Calculated properties

Cu4SnBi (No. 216) by HSE06 -> electronic DOS in a window of about ±0.2 eV centered on the Fermi energy 0.393 states/eV per atom
TaSi3C4 (No. 156) by optB88-vdW -> electronic DOS in a window of about ±0.2 eV centered on the Fermi energy 0.309 states/eV per atom
Ta2V3Nb (No. 166) by HSE12s -> electronic DOS in a window of about ±0.2 eV centered on the Fermi energy 0.808 states/eV per atom
PdAu (No. 164) by PBEsol -> electronic DOS in a window of about ±0.2 eV centered on the Fermi energy 1.047 states/eV per atom, average v_F 3.461 10⁵ m/s, Drude ħω_p (rms average over x, y and z) 5.650 eV, free-carrier plasma energy in the ab plane 5.811 eV, ω_p ∥ c 5.313 eV, (ρλ)_avg over directions 8.755 10⁻¹⁶ Ω m²
CoGe (cobalt monogermanide) (No. 62), -3% (010) biaxial strain, out-of-plane dimension fixed by PBEsol -> electronic DOS in a window of about ±0.2 eV centered on the Fermi energy 0.775 states/eV per atom, strain energy 32.90 meV atom⁻¹, mean in-plane stress σ_∥ (positive = tensile) -14.77 GPa
CaPtPb2O6 (No. 65), +1.5% uniaxial strain parallel to [100] by MS-B86bl (remark: doubtful: the average over energy may be far from the value at the Fermi level itself, and can even change the other way) -> electronic DOS in a window of about ±0.2 eV centered on the Fermi energy 0.317 states/eV per atom
In8SnPb (No. 12) by HSE12s -> electronic DOS in a window of about ±0.2 eV centered on the Fermi energy 0.405 states/eV per atom
MoPt (Pmma) by PBEsol+SOC -> electronic DOS in a window of about ±0.2 eV centered on the Fermi energy 0.773 states/eV per atom, average v_F 3.457 10⁵ m/s